DFT results

Compound  System  Theory  Remark  Infrared intensity lost (per cell, as that of one line of the same height) [km/mol]
α-cristobalite SiO2(101) with 4.9 single silanols per nm²  loss peak (mostly the O-H stretch of weakly hydrogen-bonded OH bonded to Si) in the infrared difference spectrum (after less before, reacting groups only, field normal to the surface, 20 cm-1 line width) of the step O-Ru(C5H5)* + H2O → O-Ru(OH)* + CpH (earlier: RuCp2 binds at O-H and loses Cp as CpH), 1.6 nm² cell  r²SCAN+rVV10  not checked against measurements; the product may have lower forms  1.8